ordered Ga₀.₅Al₀.₅Sb (P-4m2), vanadium-on-Ga substitution, an ordered alloy; DD-RSH-CAM; distance from the V atom to its nearest neighbour, Sb (charge 0): 2.69 Å; displacement of the V atom from the lattice site (charge 0): 0.05 Å; distance from the V atom to its nearest neighbour, Sb (charge -1): 2.73 Å; displacement of the V atom from the lattice site (charge -1): 0.20 Å